GGA-PBE run on TiMoReAl (space group F-43m) finished: V/N = 15 A^3/atom